DFT results

At the r2SCAN meta-GGA level, CeAg2Cd (Fm-3m, no. 225) (remark: doubtful) shows a lowest q = 0 optical phonon frequency ν_opt (minus sign if imaginary) of 62.70 1/cm.